r²SCAN gives RhCu2Be2 in P2/m a magnetic moment per atom of 0.0 Bohr magnetons per atom.